Calculated properties

When intact adsorbed tBuOH on a-HfO2 with OH coverage of 6.7 nm⁻² (adsorbed at an areal density of 0.84/nm²) is calculated with r2SCAN on r2SCAN+rVV10 geometries (remark: one small patch, and a learned potential made the glass), the adsorbate-induced vacuum level shift relative to the adsorbate-free surface is -0.42 eV.